DFT (r2SCAN) predicts that ScPd2ZnGa2 (space group P-3m1) has an interband ε2 at 3 eV of 9.1 and an interband ε2 at 5 eV of 6.2.
DFT (r2SCAN) gives AgPd8Sb2 (space group Immm) an unscreened Drude ħω_p of 4.70 eV, a smallest eigenvalue of the unscreened plasma frequency tensor of 4.12 eV, a −ε1/ε2 at 633 nm of 0.47, a fraction of incident sunlight absorbed by an opaque specimen of 35 %, a luminous transmittance of a 10 nm thick film of 27 % and a hyperbolic window width of 0.00 eV.
DFT (r2SCAN) predicts that CaY3 (space group P4/mmm) has a largest spin magnetic moment in an atom-centered sphere of 0.13 Bohr magnetons.
r²SCAN+rVV10 gives CuC10N2H6Br6 (space group P-1) a formation energy from the elements of -0.01 eV per atom.